LaSc2FeO6 (space group R3) | r2SCAN | largest spin moment on one atom: 4.096 μB
Fe3TlTe3 (space group P6_3/m), +1% uniaxial strain along [0001] | HSE06 | largest spin moment on one atom: 2.772 μB